Computed values

When the (010) surface of Ba2ZnO3 [C2/c] (ending in 2 Ba over 2 O, from the bulk band edges) is calculated with hybrid DFT (HSE06), the VBM depth below vacuum is 3.5 eV.

We ran r2SCAN+rVV10 on monoclinic InGdI6 [C2, no. 5] and found that its exfoliation energy is 11.5 meV/Å², its exfoliation energy is 68 meV atom⁻¹ and its exfoliation energy relative to a lower-energy bulk stacking is 11.7 meV/Å².